Compound  Space group  Case  Theory  Result
ordered MgSn₀.₅Ge₀.₅O₃  R3  [0001]–[112̄0] shear strain: +1.5%  SevenNet-0 (machine-learned potential)  total energy per atom referenced to zero strain 0.458 meV per atom; shear stress 0.896 GPa
Sc3C2I  P-3m1  -  r2SCAN meta-GGA  reciprocal of the direction-averaged inverse hole effective mass 0.396 m0
ordered Hf₀.₅Zr₀.₅Si₀.₅Ge₀.₅O₄  Cm  -  vdW-DF  electron effective mass 1.03 m0
Ag₅Al₂Cd  Pmm2  -  r2SCAN meta-GGA  volume 17.1 Å3/atom